- gallium(III) arsenide, Cr replacing Ga, defect charge -1, spin moment 4 μB, concentration 1·10²⁰ cm⁻³, neglecting scattering by free electrons and holes: HSE06 (partly with r2SCAN force constants) + T-matrix and Boltzmann transport (remark: the same calculation in r2SCAN missed its lab check on dopants that give free carriers; leaves out scattering by the defect's spin or reorientation; rough, as its electronic state depends on the k-points) avg. phonon-defect scattering rate (ΔM only, f = 0.5 THz) 0.00067 ns⁻¹, avg. phonon-defect scattering rate (ΔM only, f = 1 THz) 0.013 ns⁻¹, avg. phonon-defect scattering rate (ΔM only, f = 1.5 THz) 0.091 ns⁻¹, avg. phonon-defect scattering rate (ΔM only, f = 2 THz) 0.66 ns⁻¹, avg. phonon-defect scattering rate (ΔM only, f = 3 THz) 3.6 ns⁻¹, avg. phonon-defect scattering rate (ΔM only, f = 4 THz) 0.54 ns⁻¹
- bare Ru(0001) surface, trichloro(cyclopentadienyl)hafnium adsorbed on a full inhibitor layer of aniline (bound by aniline → C6H6N* + ½ H2; 1.9 per nm²), less one molecule per cell,, 1.57 nm² supercell, gas pressure 10 Pa: transition-state theory on rev-vdW-DF2//r2SCAN+rVV10 (remark: not checked against measurements; with estimated vibrations) base-10 logarithm of the equilibrium fractional coverage of the intact adsorbate at 250 °C, without reactions 0.0
- the gas-phase ligand exchange SnCl4 + Al(CH3)3 → Sn(CH3)Cl3 + Al(CH3)2Cl: r2SCAN-D4//ωB97X-D3(BJ) (remark: not checked against measurements) heat of reaction ΔH at 298 K -105.8 kJ/mol
- Cl-elimination step SiCl₃N(C(CH₃)(NCH₃))(CH₃)(ad) → SiCl₂N(C(CH₃)(NCH₃))(CH₃)(ad) + Cl(ad) on the Co/Si termination of CoSi(100): optB88-vdW//rev-vdW-DF2 (remark: the same calculation in rev-vdW-DF2 missed its lab check; DFT didn't follow the whole path) transition-state energy relative to the gas-phase reactant -1.13 eV